Simulation summary

Crystal, Space group, Method, Remark, Hole mass (harmonic mean over directions) [m_e]
Cd2Zn3S3Te2, "Cm, monoclinic", DFT (r2SCAN), -, 0.463
KLi2Sb, "R3m, rhombohedral", SCAN, doubtful, 0.435